Within DFT (PBEsol), Co5Al4 in I4/mmm ((001) in-plane biaxial strain of -4.5%) is found to have an average DOS within approximately ±0.2 eV of the Fermi level of 1.041 states/eV per atom, a spin polarisation of the electronic states near the Fermi level of -43.60 %, a largest local spin magnetic moment μ_spin of 0.843 Bohr magnetons, an E_MCA (positive: easy axis, negative: easy plane) of 0.012 meV per atom, a MCA energy density (+ easy axis, − easy plane) of 0.170 MJ/m³ and an orbital magnetic moment of the most magnetic element of 0.040 Bohr magnetons.